Calculated properties

A neutral S monovacancy (site 2 of 3) in ZrSnS3Te (P3m1) (24-atom cell) was studied in HSE06+D3(BJ), where its density of electronic states g(E) within roughly 0.4 eV on either side of the Fermi level equals 0.122 states/eV per atom.
NiTi martensite was studied in r²SCAN, where its density of electronic states g(E) within roughly 0.2 eV on either side of the Fermi level equals 0.494 states/eV per atom and its mean carrier speed at the Fermi energy equals 2.685 10⁵ m/s.